Computed values

cubic aluminium (Al) (Fm-3m), I diffusing interstitially, I substituting for Al and displacing it when at rest, top saddle along the 3D diffusion path, I bonded to 6 Al, host Al shifted off ideal lattice positions / r2SCAN / nearest I–Al separation 2.45 Å / I offset from the closest perfect-lattice Al position (a vacancy) 1.41 Å
Si(100)(2×1) with H–Si–Si–H dimers after replacement of H by I to a coverage of 1.7 × 10¹⁴ atoms/cm², recoil ejection of SiI from the surface, SiI group with 3 Si–Si bonds to the solid and its Si at 2.28 Å below the outermost atom, launched as a whole along the outward normal, 1.18 nm² surface cell, T = 0 K / HSE06 on r2SCAN geometries (remark: the same calculation in r2SCAN missed its lab check on differences between elements' cohesive energies) / unrelaxed removal energy of neutral SiI (all atoms fixed) 6.50 eV
interstitial O near the interface of amorphous Al2O3 on amorphous In3GaZn2O8, 2.2 Å into the amorphous Al2O3 from interface 1, bonded to 1 Al + 1 In + 1 O at charge +2, bonded to 2 Al + 1 In at charge -2 / TASK (remark: one site in one model; the defect moves or rebonds away from this site; not converged with the cell's size; its depth differs with its charge; the same calculation in HSE06 missed its lab check) / effective correlation energy U for defect charge q = -1 0.17 eV
monoclinic zirconium(IV) oxide, (Mg_Zr–C_O) defect complex, charge -1, spin 1/2, on the O site with 3 Zr at a mean 2.09 Å, about C1 symmetry, nucleus: O with 1 C at 1.40 Å, 1 Mg at 2.05 Å and 2 Zr at 2.12 to 2.53 Å, 1.4 Å from the atom with the most spin / HSE06 (remark: this charge is never the stable one) / isotropic hyperfine parameter a for ¹⁷O -15.2 MHz / A_dip(¹⁷O) (A∥ = A_iso + 2A_dip) -22.8 MHz / ¹⁷O quadrupolar coupling constant CQ -6.33 MHz / asymmetry of the EFG tensor 0.09 / Voronoi spin population of the atom 0.133 electrons / s contribution to the site's PAW-sphere spin magnetisation 0.002 electrons
hexagonal IrAl₃ (P6₃/mmc), suspended (11-20)-oriented film, 1.49 nm in thickness,, conduction along [1-100] at 300 K, 7 atomic planes thick / r2SCAN (remark: not checked against measurements) / Sharvin conductance per unit width with EF shifted by -0.2 eV 6.06 G₀/nm / Sharvin conductance per unit width with EF shifted by -0.1 eV 6.39 G₀/nm / Sharvin conductance per unit width with EF shifted by +0.1 eV 6.90 G₀/nm / Sharvin conductance per unit width with EF shifted by +0.2 eV 6.05 G₀/nm
(100)-oriented orthorhombic Hf₀.₅Zr₀.₅O₂ on amorphous SiO₂, O atom (bonded to 1 H at 0.98 Å, 1 Si at 1.67 Å and 1 Hf at 2.35 Å; bonded to the added H; 0.5 Å into the amorphous SiO2 from the interface) at an O vacancy with added 2 H (charge +4; 0.7 Å into the amorphous SiO2 from the interface) in a stack / HSE06 ΔSCF (remark: atoms' shifts narrowly missed their lab check; one small model of the interface; the alloy is an ordered stand-in; the passivant doesn't stay bonded at the defect) / ΔEB(O 1s) relative to the same atom in the defect-free system 3.26 eV
polar orthorhombic (Pca21) ZrO2 with La on 6.25% of the cation sites and compensating vacancies on 1.56% of the O sites, (001) film at +3% biaxial strain, one quasi-random Zr30La2O63 cell, uniform polarization reversal with oxygen crossing the cation planes, through Pbcm / r2SCAN+rVV10 / average relative displacement of anions and cations on polarization reversal 0.788 Å / effective charge per anion over the polarisation reversal path -2.10 e
gallium zinc oxide (amorphous, 2 Ga per 1 Zn), Ga atom (bonded to 4 O; to 5 O without the defect; 2.14 Å from the defect) at an O vacancy (charge +2; the missing O was bonded to 2 Ga and 2 Zn; nearest metals Ga at 2.1 Å, Ga at 2.3 Å, Zn at 2.4 Å, Zn at 2.7 Å and Ga at 3.6 Å) / r2SCAN (remark: not checked against measurements; a learned potential made the glass; without the cell's charged background, about 0.2 eV higher per unit of positive charge; with the core hole its sign may differ) / initial-state Ga 1s core-level shift (CLS) from the mean Ga binding energy in the defect-free film 0.07 eV / Ga 1s binding energy shift without final-state effects, relative to the same atom in the absence of the defect 0.47 eV
InGaZnO₄ (amorphous, low density, 4.75 g/cm³), O atom (neighbours Ga at 1.96 Å (which has 4 O), In at 2.19 Å (5 O), In at 2.21 Å (5 O), In at 2.25 Å (5 O); 2.71 Å from the defect) at an O vacancy (charge +2; the missing O was bonded to 2 In, 1 Ga and 1 Zn; nearest metals Ga at 2.1 Å, In at 2.2 Å, In at 2.7 Å, Zn at 2.9 Å and Ga at 3.1 Å) / r2SCAN with a full core hole (remark: such values missed their lab check; a learned potential made the glass; includes a lasting rearrangement of the glass) / O K-edge absorption onset shift relative to the same atom without the defect 0.15 eV / shift in the center of gravity of the O K-edge absorption relative to the same atom without the defect 0.04 eV
In₂O₃ (amorphous), In atom (bonded to 6 O; 3.41 Å from the defect) at an O vacancy (charge +2; the missing O was bonded to 3 In; nearest metals In at 2.1 Å, In at 2.2 Å, In at 2.5 Å, In at 3.4 Å and In at 3.8 Å) / HSE06 on r2SCAN geometries (remark: such values missed their lab check, which had only other elements; a learned potential made the glass) / ¹¹⁵In nuclear quadrupole coupling constant (C_Q) 215 MHz
amorphous SiO₂ with free surface OH in reconstructed form, with HCl added at 2.8 per nm², recoil ejection of H from the surface, kick along the outward normal to the H atom and not to its ligands, which has 1 H-Cl bond to the surface or its ligands and lies 0.90 Å below the highest atom, 1.45 nm² cell at 0 K, one trajectory after a recoil of 4.935 eV, the departing fragment being the kicked atoms with any ligands that hung on them, less any that have broken away / r2SCAN molecular dynamics (remark: a learned potential made the glass) / maximum decelerating force on the outgoing fragment 1.32 eV/Å / Δz at F_max for the departing fragment 0.04 Å
Sn substituted for one Si atom 5.1 Å below the Si-terminated C49-TiSi₂(021) surface, axis setting a < c < b / r2SCAN+rVV10 on rescaled rev-vdW-DF2 geometries (remark: the same calculation in rev-vdW-DF2 missed its lab check on pure metals; the real surface would probably be partly covered by its own adatoms) / substitutional defect formation energy with chemical potentials from solid α-Sn and solid Si 1.28 eV
TiO₂-terminated tetragonal SrTiO₃ (001), originally clean, after adsorbing 14.9 HCl per square nanometre, 1.21 nm^2 surface supercell / r2SCAN+rVV10 (remark: a rebuilt layer, which a real surface needn't reach; from a provisional projection) / bond-averaged Cl-Ti ICOHP for added Cl atoms with Ti coordination number 1 -3.53 eV / mean ICOBI per Cl–Ti bond, added Cl with 1 Ti neighbors 0.68
4H-carborundum, (S_C–B_Si) defect complex, 4H polytype, charge 0, spin 1/2, on the hexagonal site of C and the hexagonal site of Si, about Cs symmetry, nucleus: Si with 3 C at 1.83 to 1.84 Å and 1 S at 2.23 Å, with the most spin / PBEsol on HSE06 geometries (remark: the cell is far too small for this state; sensitive to the k-mesh; the isotropic part lacks core polarization) / isotropic part of the ²⁹Si hyperfine tensor -21.0 MHz / b(²⁹Si) (A∥ = a + 2b) -11.9 MHz
short-circuited TiN(111)/ZrO₂(001)/TiN(111) capacitor with a polar Pca2_1 film and Ti-terminated electrodes, 8 cation planes thick, rock-salt TiN strained to fit the film, abrupt single-domain model, polarization counted from cubic fluorite, with 1/2 O removed and 1/2 F added for each outermost cation at its top interface / TASK on r2SCAN+rVV10 geometries (remark: not checked against measurements; a band edge is near the Fermi level in r2SCAN+rVV10, so carriers may spill into the film; electrons in the film probably pin an interface's barrier) / difference in average electron barrier height of the two interfaces (polarization up minus down) 0.39 eV
In-substituted ScSi(010) (Sc-terminated, one Sc → In, site depth 2.6 Å), lattice parameters c < a < b / rev-vdW-DF2 (remark: run without spin, though it may be magnetic) / height of In relative to the top atomic plane of the clean surface -2.86 Å / In displacement from the ideal lattice site 0.24 Å / distance from the indium atom to its nearest silicon neighbor 2.70 Å / Bader charge on In 0.17 e / largest atomic displacement in the host lattice 0.17 Å
gas-phase Rh(C₂H₄)₂(acac) + CH₄ oxidative addition yielding RhH(C₂H₄)₂(acac)(CH₃), acac: acetylacetonate / transition-state theory with Eckart tunneling on ωB97M-V//ωB97X-D3(BJ) (remark: this method missed its lab check on rates; may be far slower at low pressure) / log10(k∞/k_coll) at 100 °C -25.6 / log10(k∞/k_coll) at 200 °C -20.9 / log10(k∞/k_coll) at 300 °C -17.9 / log10(k∞/k_coll) at 400 °C -15.6
triclinic ordered GeSe₀.₇₅S₀.₂₅ (P-1), In_Ge defect, ordered alloy, Wyckoff position 2i with 1 S and 2 Se neighbors at an average distance of 2.53 Å / r2SCAN+rVV10 with HSE06 band edges (remark: this method missed its lab check on levels) / ZPL (e⁻ capture at q = 0) 0.96 eV / reorganisation energy λ for electron capture by a centre of charge 0 0.22 eV / mean phonon energy ħω for electron capture at q = 0 22 meV / lower bound on the Huang–Rhys factor S for electron capture in charge state 0 9.9 / classical electron capture barrier ΔEb (initial charge 0) 0.64 eV / PL FWHM (300 K, electron capture, initial charge 0) 0.26 eV
Si₄O₅N₂-covered Si(001), Si atom (bonded to 2 O at 1.65 to 1.68 Å, 1 N at 1.79 Å and 1 Si at 2.43 Å; 2.1 Å from the defect's centre; 1.5 Å into the amorphous Si4O5N2 from the interface) at an O vacancy with added H (charge +1; 0.1 Å into the Si from the interface) in a stack / r2SCAN ΔSCF on HSE06 geometries (remark: atoms' shifts narrowly missed their lab check; one small model of the interface; the frozen core made Si's shifts 12% too large in test molecules; includes this model's interface dipole) / Si 2p core-level shift relative to the mean binding energy inside defect-free Si 3.64 eV
gaseous Mo(PF3)3, name: tris(trifluorophosphine)molybdenum / G0W0@ωB97X-D3(BJ)//ωB97X-D3(BJ) (remark: not checked against measurements) / negative of the energy of occupied level 7 relative to vacuum, counted from the highest, degenerate levels grouped 16.1 eV / negative of the energy of occupied level 8 relative to vacuum, counted from the highest, degenerate levels grouped 16.9 eV / negative of the energy of occupied level 9 relative to vacuum, counted from the highest, degenerate levels grouped 17.9 eV / negative of the energy of occupied level 10 relative to vacuum, counted from the highest, degenerate levels grouped 18.6 eV / negative of the energy of occupied level 11 relative to vacuum, counted from the highest, degenerate levels grouped 18.9 eV / negative of the energy of occupied level 12 relative to vacuum, counted from the highest, degenerate levels grouped 19.0 eV
surface reaction BH(ads) → B(ads) + H(ads) on Rh(100) / RPBE//rev-vdW-DF2 (remark: the saddle is mainly another motion than the bond's breaking) / barrier height from the adsorbed reactant to the transition state 0.01 eV
6-atom rhenium nucleus on the surface of monolayer MoS₂, lowest total energy among the structures sampled, no cluster-surface reaction / r2SCAN+rVV10 (remark: this method missed its lab check; rests on an intact structure that is metastable against reacting with the surface) / splitting energy into 3-atom + 3-atom adsorbed clusters 5.90 eV
adsorbate-free W(110), C atom (in C2H5N; bonded to 2 H and N, and to 2 W of the surface) of the adsorbed product of the step NMe2* → MeN=CH2* + H* (earlier: NMe2 is adsorbed alone), coverage 0.88 × 10¹⁴ cm⁻² / r2SCAN ΔSCF on r2SCAN+rVV10 geometries (remark: not checked against measurements; the product may have lower forms) / core-level C 1s binding-energy shift (relative to C bonded to 3 H and N in gaseous HNMe2, after adding the adsorbate-free surface's work function) -1.38 eV / initial-state part of the C 1s shift (relative to C bonded to 3 H and N in gaseous HNMe2, after adding the adsorbate-free surface's work function) 2.45 eV / final-state (screening) part of the C 1s shift (relative to C bonded to 3 H and N in gaseous HNMe2, after adding the adsorbate-free surface's work function) -3.83 eV
gaseous Y(OH)(OiPr)2, name: hydroxodiisopropoxoyttrium / ωB97M-V//ωB97X-D3(BJ) / O 2p contribution to the orbital from which the electron is removed in vertical ionisation 70 % / C 2p contribution to the orbital from which the electron is removed in vertical ionisation 14 % / H 1s contribution to the orbital from which the electron is removed in vertical ionisation 10 % / rms radius of the hole orbital for vertical ionization 1.8 Å